- monoclinic HfO2 in P21/c, no. 14, (Ta_Hf + Y_Hf) complex, charge state 0: r²SCAN (remark: such values missed their lab check) initial-state O 1s binding-energy shift from the perfect crystal (one atom 0.6 Å from the defect's centre) 0.23 eV, initial-state O 1s binding-energy shift from the perfect crystal (one atom 2.4 Å from the defect's centre, the lower in value of 2 sorts there) -0.31 eV, initial-state O 1s binding-energy shift from the perfect crystal (one atom 2.4 Å from the defect's centre, the higher in value of 2 sorts there) 0.31 eV, initial-state O 1s binding-energy shift from the perfect crystal (one atom 2.5 Å from the defect's centre) -0.32 eV, initial-state O 1s binding-energy shift from the perfect crystal (one atom 2.8 Å from the defect's centre) 0.57 eV, initial-state O 1s binding-energy shift from the perfect crystal (one atom 2.9 Å from the defect's centre) 0.15 eV